Simulation summary

cubic NpIn₃ in Pm3̄m, #221
functional: r2SCAN meta-GGA
density: 9.68 g/cm³

monoclinic ZnGe₂F₆ in C2/c, #15
functional: r2SCAN meta-GGA
density: 4.04 g/cm³

orthorhombic SrFe₂Sn₂ in Pmmn, #59
functional: r2SCAN meta-GGA
density: 6.29 g/cm³

orthorhombic YCuSnSe₂S in Cmcm, #63
functional: r2SCAN meta-GGA
density: 5.65 g/cm³